1. amorphous InGaZnO<sub>4</sub> (a-InGaZnO<sub>4</sub>), Zn atom (bonded to 4 O; 3.48 Å from the defect) at an O vacancy holding two H (charge 0; as two H on metals; the missing O was bonded to 2 In, 1 Ga and 1 Zn; nearest metals In at 2.1 Å, Zn at 2.2 Å, Ga at 2.3 Å, In at 2.6 Å and Zn at 3.0 Å): LAK on r2SCAN geometries (remark: such values missed their lab check; a learned potential made the glass) ⁶⁷Zn C_Q -16.8 MHz